Simulation summary

wurtzite GaN [P6<sub>3</sub>mc, No. 186], Sn–Mn defect pair (Sn<sub>Ga</sub>–Mn<sub>Ga</sub>), charge +1, spin 2, about C1 symmetry, nucleus: Mn with 4 N at 1.94 to 2.06 Å, part of the defect and with the most spin by r2SCAN on HSE06 geometries (remark: not checked against measurements) -> quadrupole coupling eQVzz/h of ⁵⁵Mn 61.2 MHz
diamond-cubic Ge, Mn interstitial defect (Mn<sub>i</sub>), at the measured lattice, charge +2, spin 5/2, about Td symmetry, nucleus: Mn with 10 Ge at 2.57 to 2.88 Å, part of the defect and with the most spin by DD-PBE0 on HSE06 geometries (remark: not checked against measurements) -> quadrupole coupling eQVzz/h of ⁵⁵Mn 0.00 MHz